Computed values

When Ti6PdSn (P-3, trigonal) is calculated with optB88-vdW (remark: doubtful: it includes the strain energy of another functional's geometry), the ΔE relative to the Pm-3 configuration is -26.23 meV atom⁻¹.